Computed values

* Pd6CuAg2 intermetallic in Fmmm, No. 69: r²SCAN occupation n_4d per Pd atom 9.4, band center ε_4d − EF of occupied Pd states -2.23 eV, occupation n_3d per Cu atom 9.8, band center ε_3d − EF of occupied Cu states -1.87 eV, occupation n_4d per Ag atom 9.8, band center ε_4d − EF of occupied Ag states -4.30 eV
* K7SrY2B15O30 in R32, No. 155: r²SCAN Vzz(Sr) -12.5 ×10²¹ V/m², quadrupole asymmetry parameter for strontium 0.00, absolute value of eQV_zz/h at the strontium nucleus 92.4 MHz, highest nuclear quadrupole resonance frequency of strontium 15.4 MHz, Vzz(Y) -3.83 ×10²¹ V/m², quadrupole asymmetry parameter for yttrium 0.00
* ThNAt in P4/nmm: r²SCAN with spin–orbit coupling SOC-induced valence-band spin splitting 0.00 meV, valence-band spin-splitting strength αv 0.00 eV Å, spin-splitting energy ΔE (CB) 0.00 meV, conduction band spin splitting parameter αc 0.00 eV Å
* BaSc2Te4 in Pnma: r²SCAN+rVV10 CBM effective mass 0.54 m_0
* nickel platinum silicide Ni2PtSi2 in P4/mbm, No. 127: r²SCAN electronic density of states at the Fermi level N(EF) 0.13 per eV per atom
* C16H10CdN6S2 in P-1: r²SCAN+rVV10 C45 -4.2 GPa, C46 5.3 GPa, C56 -3.8 GPa
* Pb3O2I2 in Pnma, No. 62: r²SCAN+rVV10 shifted to the HSE06 gap refractive index for 589 nm light polarised parallel to the a-axis 2.63, refractive index along the b axis at 589 nm 2.58, refractive index nc at 589 nm 2.58
* tantalum tungsten telluride TaWTe4 in Pmn21, No. 31: r²SCAN+rVV10 dip position in the reflection spectrum 550 nm, reflectance at the dip 34 %